First-principles data

Calculations on orthorhombic CrMg2N3 in Cmc21 with r²SCAN yield a shear modulus μ of 40.8 GPa, a Young modulus of 108 GPa, a Poisson's ratio σ of 0.32, a volumetric mass density of 3.38 g/cm³, a B of 59.0 GPa and a universal anisotropic index of 13.
Calculations on Heusler Ag2InY with r²SCAN yield an average QTAIM atomic volume of Y of 15.6 Å3, an average QTAIM atomic volume of Ag of 22.8 Å3 and an average QTAIM atomic volume of In of 22.8 Å3.
With HSE, we obtain for tetragonal Ag4BrClI2 in I-42m a calculated E_gap of 2.46 eV.
With r2SCAN+rVV10, we obtain for monoclinic C14H10Br2CoN2S2 in P2/c a zz component of the Br electric-field-gradient tensor in its principal axis system of 19.4 ×10²¹ V/m², a η_Q(Br) of 0.09, a magnitude of the Br quadrupole coupling constant of 145 MHz and a highest nuclear quadrupole resonance frequency of bromine of 72.5 MHz.
With r2SCAN+U, we obtain for monoclinic CoO6Sr3Zn in C2/c a volumetric mass density of 5.66 g/cm³.
Calculations on KPuTeCl2 in Cmcm with r2SCAN+rVV10 yield a zz component of the Cl electric-field-gradient tensor in its principal axis system of 3.29 ×10²¹ V/m², a η_Q(Cl) of 0.22, a magnitude of the Cl quadrupole coupling constant of 6.50 MHz and a highest nuclear quadrupole resonance frequency of chlorine of 3.28 MHz.
With r2SCAN+U, we obtain for TlCa2PuBr8 in P2/m an opposite-spin valence band edge below the VBM of 0.10 eV and an opposite-spin conduction band edge above the CBM of 1.68 eV.
With r2SCAN with spin–orbit coupling, we obtain for rhombohedral CoI12Y7 in R-3 a SOC-induced valence-band spin splitting of 0.00 meV, a valence-band linear Rashba/Dresselhaus spin-splitting coefficient of 0.00 eV Å, a conduction-band spin splitting Δ_c of 0.00 meV and a conduction-band spin-splitting coefficient α of 0.00 eV Å.
With r²SCAN, we obtain for orthorhombic Nb6RhTa5 in Cmmm a R(450 nm) of 56 %, a R(550 nm) of 61 %, a R(633 nm) of 64 % and a R(650 nm) of 65 %.
Calculations on Cr3S4-type tricobalt tetraselenide with r²SCAN yield an elastic stiffness C44 of 46.2 GPa, an elastic stiffness C55 of 41.6 GPa, an elastic stiffness C66 of 62.8 GPa, an elastic stiffness C15 of -16.6 GPa, an elastic stiffness C25 of -10.1 GPa and an elastic stiffness C35 of -22.2 GPa.
With r2SCAN with spin–orbit coupling, we obtain for monoclinic C14H16CdN2O6 in P21/c a SOC-induced valence-band spin splitting of 0.00 meV, a valence-band linear Rashba/Dresselhaus spin-splitting coefficient of 0.00 eV Å, a conduction-band spin splitting Δ_c of 0.00 meV and a conduction-band spin-splitting coefficient α of 0.00 eV Å.
With r2SCAN+rVV10, we obtain for NaIn4I5 in I4/m a density-of-states mass of conduction electrons of 0.92 m0, a conduction band effective density of states N_c at 300 K of 2.2e+19 per cm³, an energy separation between the two lowest conduction bands of 0.49 eV, a hole mass of 0.60 m0, a density of states effective mass of holes of 2.1 m0 and an effective valence band density of states (300 K) of 7.8e+19 per cm³.
Calculations on monoclinic BaGe7N10 in Pc with r²SCAN yield a density-of-states mass of conduction electrons of 0.29 m0, a conduction band effective density of states N_c at 300 K of 3.9e+18 per cm³, an energy separation between the two lowest conduction bands of 1.12 eV, a hole mass of 3.6 m0, a density of states effective mass of holes of 4.1 m0 and an effective valence band density of states (300 K) of 2.1e+20 per cm³.
With r²SCAN, we obtain for monoclinic Au2Cu2Ni in C2/m a perceptual lightness L* of 83, a CIELAB a* (+ red, − green) of 0.00, a colour coordinate b* of 6 and a C* value in CIELAB color space of 6.
Calculations on triclinic CoIn2La6Rh in P-1 with r²SCAN yield a formation energy per atom of -0.43 eV atom⁻¹.
With HSE, we obtain for C9H6O2 in P-1 a calculated E_g (direct) of 3.64 eV and a calculated energy gap including spin-orbit interaction of 3.58 eV.